Calculated properties

With rev-vdW-DF2, we obtain for SiCl4 adsorbed on Ni-terminated δ-Ni2Si(100) (axes b < a < c) precovered with 3.8 SiCl per nm² (1.05 nm² cell) a shortest bond from adsorbate Cl to surface Ni of 2.31 Å and a longest Cl-Si bond length within the adsorbate of 2.09 Å. With transition-state theory on rev-vdW-DF2//r2SCAN+rVV10, we obtain for the ligand transfer F* + SiHCl(CH3)2 → H* + SiFCl(CH3)2, which hands H to a top Ga atom (originally bonded to 5 F) on (01-12) GaF3 at the fivefold site (2.01 nm² cell) (remark: r2SCAN+rVV10 missed its lab check on barriers; a lower path may exist) a log10 of the rate of crossing the barrier in s⁻¹ (from the gas at 1 Torr, per free site, 150 °C) of 0.4, a log10 of the rate of crossing the barrier in s⁻¹ (from the gas at 1 Torr, per free site, 250 °C) of 0.2, a log10 of the rate of crossing the barrier in s⁻¹ (from the gas at 1 Torr, per free site, 350 °C) of 0.1, a log10 of the rate constant of crossing the barrier in s⁻¹ (from the adsorbed state, 150 °C) of 1.5, a log10 of the rate constant of crossing the barrier in s⁻¹ (from the adsorbed state, 250 °C) of 3.5 and a log10 of the rate constant of crossing the barrier in s⁻¹ (from the adsorbed state, 350 °C) of 4.8. With r2SCAN ΔSCF, we obtain for Al on Si's site next to F on O's site in HfSiO4 (I41/amd) (charge 0, atom: Al with 3 O at 1.70 Å and 1 F at 1.76 Å, part of the defect) (remark: such values missed their lab check, which had only other elements) a core-level Al 2p binding-energy shift (relative to Al on Si's site at charge -1) of 1.20 eV, an initial-state part of the Al 2p shift (relative to Al on Si's site at charge -1) of 1.09 eV and a final-state (screening) part of the Al 2p shift (relative to Al on Si's site at charge -1) of 0.11 eV. Calculations on OCCH2CC(O)O adsorbed on the Ir (100) facet with rev-vdW-DF2 yield a net Bader charge on the adsorbate of -0.85 e, a work function change on adsorption (one adsorbate per 1.19 nm²) of 0.28 eV and a highest harmonic wavenumber of the adsorbate of 2947 cm-1. With HSE06, we obtain for a C vacancy with added H near the interface of nitrided SiO2 on the polar faces of 4H-SiC (3.8 Å into the 4H-SiC from interface 1, the Si face, (0001), of 4H-SiC against nitrided SiO2) (remark: one site in one model; one charge is only metastable; the passivant doesn't stay bonded at the defect; the defect moves or rebonds away from this site; this method missed its lab check) a transition level above valence band of 4H-SiC (-1/-2) of 3.32 eV. Calculations on an O atom (bonded to 2 Ga and 1 Zn; 3.45 Å from the defect) at an O vacancy holding two H (charge +2; as one H on metal and a hydroxyl; the missing O was bonded to 2 Ga and 1 Zn; nearest metals Zn at 1.7 Å, Ga at 1.8 Å, Ga at 3.1 Å, Ga at 3.3 Å and Ga at 3.3 Å) in amorphous oxide of Ga and Zn in the atomic ratio 2:1 with r2SCAN (remark: such values missed their lab check; a learned potential made the glass; includes a lasting rearrangement of the glass) yield a quadrupole coupling C_Q of ¹⁷O of 5.63 MHz and a field-gradient asymmetry η of 0.06. With transition-state theory on rev-vdW-DF2//r2SCAN+rVV10, we obtain for the etch step (*Ge)SiH2(OH) + HF(g) + H2O(g) → *GeH + H2O(g) + SiH2F(OH)(g) (HF breaking the last Si-Ge back bond, with H2O as the proton's relay) on (111)-oriented germanium in which every top surface atom carries one H atom (1.25 nm² cell) (remark: r2SCAN+rVV10 missed its lab check on barriers) a log10 of the rate constant of crossing the barrier in s⁻¹ (from the adsorbed state, 25 °C) of -4.9, a log10 of the rate constant of crossing the barrier in s⁻¹ (from the adsorbed state, 250 °C) of 1.5 and a log10 of the rate constant of crossing the barrier in s⁻¹ (from the adsorbed state, 600 °C) of 4.8. Calculations on the reaction Si2H6* → 2 SiH3* on Ni/Si-terminated NiSi(010) (axes b < a < c) with harmonic transition-state theory on r2SCAN+rVV10//rev-vdW-DF2 (remark: the same calculation in rev-vdW-DF2 missed its lab check on barriers; an adsorbate has partly split) yield a log10 of the forward rate constant in s⁻¹ (200 °C) of 8.5, a log10 of the forward rate constant in s⁻¹ (300 °C) of 9.3 and a log10 of the forward rate constant in s⁻¹ (400 °C) of 9.8. With HSE06, we obtain for the fluorine–zirconium complex (F_O–Zr_La) in hexagonal La2O3 (charge -1, spin 1/2, on the O site with 6 La at a mean 2.73 Å, about C1 symmetry, nucleus: La with 7 O at 2.31 to 2.74 Å, 3.85 Å from the atom with the most spin) (remark: the cell is far too small for this state; the isotropic part lacks core polarization) an isotropic ¹³⁹La hyperfine coupling a of 22.8 MHz and an axial ¹³⁹La hyperfine coupling b (A∥ = a + 2b) of -0.38 MHz. Calculations on Re on Sr's site in cubic SrTiO3 (Pm-3m) with r2SCAN with HSE06 band edges (remark: spin-orbit coupling matters here, and is left out; less sure for a partly filled d or f shell; a charge may not be stable; the host's gap is unsure) yield a transition level above valence band (+4/+3) of 2.30 eV, a transition level below conduction band (+4/+3) of 1.03 eV, a transition level above valence band (+3/+2) of 2.48 eV and a transition level below conduction band (+3/+2) of 0.85 eV. With r2SCAN+rVV10, we obtain for the etch step HCl(g) → Cl (on 1 Al) + H (on 1 OH) (HCl splitting its H-Cl bond, starting over Al and O) on hydroxylated α-Al2O3(1-102) (4.1 nm⁻² terminal OH, 4.1 nm⁻² bridging OH) (1.22 nm² cell) a highest occupied level of the slab (before the step, relative to vacuum) of -6.53 eV, a lowest unoccupied level of the slab (before the step, relative to vacuum) of -1.34 eV and a change in the cell's outward dipole (with the products adsorbed, from the surface before the step) of -0.03 e Å. With r2SCAN, we obtain for an O atom (bonded to 4 Ga; to 3 Ga without the defect; 3.49 Å from the defect) at an O vacancy with one H 2.9 Å away (charge -1; as H on metal; the missing O was bonded to 3 Ga; the metals nearest to the vacant site are Ga at 1.3 Å, Ga at 1.6 Å, Ga at 2.6 Å, Ga at 3.5 Å and Ga at 3.5 Å) in Ga2O3 (amorphous) (remark: such values missed their lab check; a learned potential made the glass; metals trap two of the electrons) a quadrupole coupling C_Q of ¹⁷O of 2.61 MHz and a field-gradient asymmetry η of 0.64. With HSE06, we obtain for N on O's site next to interstitial Zn in wurtzite ZnO (P63mc) (in its lowest form at each charge) (remark: not checked against measurements) a transition level above valence band (+2/+1) of 0.16 eV, a pressure coefficient of the transition level's height above the valence band (+2/+1) of -22 meV/GPa and a pressure coefficient of the transition level's depth below the conduction band (+2/+1) of 38 meV/GPa. With RPBE//r2SCAN+rVV10, we obtain for the etch step *Zr + *OH + HF(g) + NH3(g) → *Zr-F + H2O(g) + NH3(g) (HF turning OH into H2O, with NH3 as the proton's relay) on hydroxylated monoclinic ZrO2(001), with 7.5 bridging OH per nm² (1.07 nm² cell) (remark: not checked against measurements; the product is barely a minimum) a reaction energy (from the separated reactants to the adsorbed products, before desorption) of -0.71 eV. With HSE06, we obtain for La_Ru in an amorphous Al2O3 stack between Ru(0001) electrodes (in the electrode's outer plane at interface 1, at a site bonded to 1 O + 9 Ru, 10.5×10¹³ per cm²) (remark: one site in one model; run without spin; a hybrid's energy for a metal is a doubtful reference; not checked against measurements) a formation energy at the electrode's Fermi level (against double hcp La and hcp Ru) of -1.26 eV. With r2SCAN+rVV10, we obtain for a bilayer of H-WSTe (S-W-Te from the bottom) on H-WSTe (Te-W-S from the bottom) sliding from AbA BaB to AbA CbC stacking (sites lettered from the bottom, anions in capitals) (remark: not checked against measurements) a lattice constant (fixed at the lone layer's) of 3.350 Å, a magnitude of the electrostatic potential step across a lone H-WSTe layer on this lattice of 1.459 V, an interlayer binding energy (in AbA BaB stacking) of 21.59 meV/Å², a sliding barrier (out of AbA BaB stacking) of 15.40 meV per unit cell, a sliding barrier per area (out of AbA BaB stacking) of 1.584 meV/Å² and a sliding barrier (out of AbA CbC stacking) of 14.29 meV per unit cell. With HSE06, we obtain for nitrogen incorporated on the oxygen sublattice in ordered Hf0.5Zr0.5O2 (Pc, No. 7) (on the O site with 1 Hf + 2 Zr neighbours at a mean 2.11 Å, net spin 0 μB at charge +3 and 1 μB at charge +2, in a metastable form at charge +2) (remark: it has rearranged away from the named sites; a lower electronic state was found; such values missed their lab check) a relaxation energy (charge +3, from the geometry of charge +2) of 2.37 eV and a relaxation energy (charge +2, from the geometry of charge +3) of 3.52 eV. With HSE06 ΔSCF, we obtain for an O atom (bonded to 1 O at 1.46 Å and 2 Hf at 2.25 to 2.29 Å; bonded to the added O; 1.9 Å into the amorphous HfO2 from the interface) at interstitial O (charge 0; 0.5 Å into the amorphous HfO2 from the interface) in a stack of amorphous HfO2 film on amorphous InGaZnO4 (remark: atoms' shifts narrowly missed their lab check; one small model of the interface) a core-level O 1s binding-energy shift (relative to the same atom without the defect) of 2.55 eV. Calculations on CdTe (F-43m, No. 216) (in shear on (110) along [001], other stresses relaxed) with r2SCAN yield a stiffness of the softest long-wavelength acoustic wave (at 24.5% shear strain) of 0.3 GPa. Calculations on an O atom (bonded to 3 Al at 1.71 to 1.84 Å; 2.3 Å from the defect's centre; 2.8 Å into the amorphous Al2O3 from the interface) at an O vacancy (charge +2; 2.6 Å into the amorphous Al2O3 from the interface) in a stack of amorphous Al2O3 film on amorphous SiO2 with r2SCAN ΔSCF on HSE06 geometries (remark: atoms' shifts narrowly missed their lab check; one small model of the interface; not converged with the cell's size) yield a core-level O 1s binding-energy shift (relative to the same atom without the defect) of 2.32 eV. Calculations on a PKA on the Sb sublattice of Sb2Te3 (tetradymite structure, bonded to 6 Te, 140-atom cell at 0 K, at r2SCAN+rVV10's lattice, kicked about 3° off the line of one of its bonds, away from that neighbour, 3° from pointing at a bonded neighbour, 127° from the c axis, on a line that passes 0.2 Å from the Te atom 3.2 Å ahead, one trajectory after a recoil of 22.6 eV) with r2SCAN molecular dynamics yield a distance of the struck atom from its site (at 6.76 fs) of 0.40 Å, a distance of the struck atom from its site (at 10.56 fs) of 0.63 Å, a distance of the struck atom from its site (at 16.42 fs) of 0.96 Å, a distance of the struck atom from its site (at 22.98 fs) of 1.29 Å, a distance of the struck atom from its site (at 35.27 fs) of 1.58 Å and a distance of the struck atom from its site (at 51.51 fs) of 1.56 Å. With ωB97M-V/C-PCM//B3LYP-D4, we obtain for the wet-etch step in which F⁻(aq) cleaves the Si-Si bond of SiF3-Si(SiH3)(GeH3)2 (cluster model of SiGe) (3 further explicit waters, etchant at 1 mol/L, associative path) (remark: this method missed its lab check) a Gibbs energy barrier at 25 °C (largest rise from the reactants or any minimum reached first) of 49.5 kJ/mol and a log10 of the Eyring rate per bond in s⁻¹ (25 °C, 1 mol/L of etchant) of 4.1. Calculations on a surface O atom (bonded to H and Sn, and to Ga of the adsorbate; donating an H bond to O; 0.1 Å above the adsorbate-free surface's top heavy atom) beside the adsorbed product of the step O-H* + GaMe3 → O-GaMe2* + CH4 on hydroxylated rutile SnO2(110) slab, 4.7 terminal OH and 4.7 μ-OH per nm² (coverage 0.78 per nm²) with HSE06 ΔSCF on r2SCAN+rVV10 geometries (remark: its lab check passed, but had no case like this; the product may have lower forms) yield a core-level O 1s binding energy (from the vacuum level of the adsorbate-free surface, calibrated to one measured line) of 537.28 eV and a core-level O 1s binding-energy shift (relative to the substrate's own line) of 1.25 eV. With r2SCAN+rVV10, we obtain for a neutral P atom on As's site in clean InAs(110) (1.57 nm² cell) a mean length of the P atom's bonds to the host (in the top atomic layer) of 2.54 Å, a mean length of the P atom's bonds to the host (in the second atomic layer) of 2.57 Å, a mean length of the P atom's bonds to the host (in the third atomic layer) of 2.58 Å, a mean length of the P atom's bonds to the host (in the fourth atomic layer) of 2.56 Å and a mean length of the P atom's bonds to the host (in the sixth atomic layer) of 2.56 Å.